Simulation summary

Calculations on Ta$_5$Ti$_2$ in I4/mmm with MACE-MPA-0 (machine-learned potential) yield a formation energy of 0.04 eV/atom.
Calculations on Pt$_3$Sb$_2$Sn in Cmcm with SOGGA11 yield a formation energy of -0.56 eV/atom.
When SnSe2 (P-3m1) is measured, the formation enthalpy is -124.7 kJ/mol (298 K). With HSE06+D3(BJ), we obtain for SnSe$_2$ (tin(IV) selenide) in R-3m (remark: doubtful: it includes the strain energy of another functional's geometry) a formation energy of -0.43 eV/atom.
With PET-OMat-S (machine-learned potential), we obtain for AlAs$_2$GaIn$_2$P$_2$ in P1 a formation energy of -0.32 eV/atom.
With BLYP, we obtain for MoNb$_2$TaW$_4$ in R-3m (remark: doubtful: it includes the strain energy of another functional's geometry) a formation energy of -0.03 eV/atom.
Calculations on CuW$_5$ in C2/m with SOGGA11 (remark: doubtful: it includes the strain energy of another functional's geometry) yield a formation energy of 0.37 eV/atom.
With DFT-PBEsol, we obtain for Y4ZrN5 in I4/m a formation energy of -1.88 eV/atom.
Calculations on Al$_2$Au$_3$Ca$_2$Pd in P3m1 with optB88-vdW (remark: doubtful: it includes the strain energy of another functional's geometry) yield a formation energy of -0.76 eV/atom.
With DFT-HSE06, we obtain for HOScSe in P2$_1$/m (remark: doubtful: it includes the strain energy of another functional's geometry) a formation energy of -1.99 eV/atom.
With rev-vdW-DF2, we obtain for Al$_2$B$_2$N$_3$P in R3m a formation energy of -0.72 eV/atom.
With DFT (LDA), we obtain for HgO$_6$Ta$_2$ in P4$_2$/mnm (remark: doubtful: it includes the strain energy of another functional's geometry) a formation energy of -2.60 eV/atom.
Calculations on CuLa$_3$Se$_7$Sn in P6$_3$ with PET-OMat-S (machine-learned potential) yield a formation energy of -1.42 eV/atom.